Calculated properties

LaPt5Ge2 [Immm], (121) surface by r2SCAN -> E$_{vac}$ − E$_{F}$ 4.41 eV